Simulation summary

DFT (PBEsol) predicts that the band of the O-H stretch of hydrogen-bonded OH bonded to Si (2 modes per cell) at the reacting site before the step Hf-O-H* + ZnEt2 → Hf-O-ZnEt* + C2H6 (earlier: HfCl4 binds at O-H and loses Cl as HCl, then H2O replaces the grafted group's Cl with OH, releasing HCl (three times)) on α-cristobalite SiO2(101) surface with 4.9 single silanol groups per nm² (1.6 nm² surface cell) (remark: such values missed their lab check in r2SCAN+rVV10) has a harmonic vibrational frequency (intensity-weighted average) of 3069 cm^-1.
DFT (PBEsol) gives the band of the twist of NH2 bonded to Hf and Si (mixed with the wag of NH2 bonded to Hf and Si; the higher in wavenumber of 2 such; one mode per cell) at the reacting site before the step N-H* + N-Hf(NH2)3* → (N)2Hf(NH2)2* + NH3 (earlier: HfCl4 binds at N-H and loses Cl as HCl, then NH3 replaces the grafted group's Cl with NH2, releasing HCl (three times)) on β-Si3N4(0001) with surface densities of 6.0 nm⁻² for NH2 and 6.0 nm⁻² for NH (1.5 nm² surface cell) (remark: such values missed their lab check in r2SCAN+rVV10) a harmonic frequency of 1009 cm^-1.